* BaCa4Zn (110) surface (P4/mmm, #123), 10.8 Å slab: r2SCAN avg. NN distance rNN 3.511 Å, z_max − z_min of the slab's atomic positions 9.554 Å, shortest interatomic distance 3.069 Å
* L12 Fe3Ga (Pm-3m), In substituting for Ga, 1 in 8: TM DOS near EF (about ±0.4 eV) 0.564 states/eV per atom, spin polarization around the Fermi energy -34.51 %, net μ_spin per cell 56.33 Bohr magnetons, largest local spin magnetic moment μ_spin 2.409 Bohr magnetons